r2SCAN run on CLi₂Lu₂O₂ [R3̄m, #166] finished: V/N = 11.6 A^3/atom